First-principles data

Compound; Space group; Case; Functional; E_ads of OH (HSE06+D4) [eV]
SnCaO3(001) surface; Pnma, no. 62; slab: large; the study of adsorption in HSE06+D4 (starting from r2SCAN's structures); 0.97